DFT (PBEsol) gives the (010) face of In3Al2P4As (space group Imm2) (t_film = 4.1 Å) a calculated band gap of 1.5 eV.

HISS predicts that the (110) face of TaMn4Al3 (space group P4/mmm) (t_film = 10.6 Å) has a calculated band gap of 0.0 eV.

DFT-LDA predicts that the (110) face of La5Se4S (space group I4/mmm) (t_film = 9.0 Å) has a calculated band gap of 0.0 eV.

hybrid DFT (HSE06) gives the (100) surface of HfNi2Si2 (space group P4/nmm) (7.4 Å film) a calculated band gap of 0.0 eV.